First-principles data

At the r2SCAN meta-GGA level, an O atom (neighbours Ga at 1.91 Å (which has 3 O), Zn at 2.12 Å (4 O), In at 2.21 Å (4 O), In at 2.27 Å (5 O); 2.45 Å from the defect) at an O vacancy (charge +1; the missing O was bonded to 2 In and 1 Ga; nearest metals Ga at 1.7 Å, In at 2.0 Å, In at 2.3 Å, Ga at 3.3 Å and Zn at 3.8 Å) in low-density a-InGaZnO₄ (ρ = 4.75 g/cm³) (remark: not checked against measurements; a learned potential made the glass; this form is never the stable one in HSE06) shows an isotropic ¹⁷O hyperfine coupling of -81.0 MHz, a principal ¹⁷O hyperfine value (smallest in size) of -68.0 MHz, a principal ¹⁷O hyperfine value (middle in size) of -69.0 MHz and a principal ¹⁷O hyperfine value (largest in size) of -105 MHz.